DFT results

1. LaGd2Pb9 [P-3m1]: SevenNet-l3i5 (machine-learned potential) shear modulus (Hill average) 7.41 GPa, Young's modulus (Hill average) 21.07 GPa, highest zone-centre vibration of the computed cell 100.2 cm⁻¹, energy of mixing from GdPb3 and LaPb3 in the Pm-3m structure -0.240 meV/atom, Poisson's ratio (Hill average) 0.422, longitudinal speed of sound in a polycrystal 2.271 km/s
2. InAl3SbAs3 [P3m1]: PET-OMAD-S (machine-learned potential) shear modulus (Hill average) 29.38 GPa, Young's modulus (Hill average) 75.58 GPa, elastic constant C11 99.44 GPa, elastic constant C12 43.68 GPa, elastic constant C13 30.69 GPa, elastic constant C33 121.6 GPa